Calculated properties

TaCo2 in Fd-3m, +1.5% (001) biaxial strain; DFT-PBEsol; crystal density 13.32 g/cm³; average nearest-neighbor distance 2.478 angstrom; shortest bond length from Co to its first coordination sphere 2.351 angstrom; maximum first-shell bond length around cobalt 2.384 angstrom; strain component in the direction normal to (001) -1.312 % [expt.: unstrained TaCo2 (α, MgZn2 type, P63/mmc): density 12.73 g/cm³ (X-ray density, X-ray diffraction)]
LiIn2AsS2 in I-4m2; DFT-r2SCAN; crystal density 4.231 g/cm³; average nearest-neighbor distance 2.493 angstrom; length of lattice vector a 4.142 angstrom; unit cell dimension c 17.19 angstrom; average distance from the Li site to its 4 nearest neighbors 2.444 angstrom
LaNbO4 in I41/a; DFT-HSE06; crystal density 5.817 g/cm³; average nearest-neighbor distance 1.963 angstrom; length of lattice vector a 5.391 angstrom; unit cell dimension c 11.62 angstrom; average distance from the Nb site to its 4 nearest neighbors 1.855 angstrom [expt.: LaNbO4 (monoclinic, C2/c): density 5.906 g/cm³ (powder, X-ray density, XRD unit cell)]
Pb2CPNIBr in Pm; DFT-r2SCAN; crystal density 5.467 g/cm³; average nearest-neighbor distance 2.255 angstrom; length of lattice vector a 8.714 angstrom; b 4.382 angstrom; unit cell dimension c 10.82 angstrom; β angle of the conventional unit cell 94.31 degrees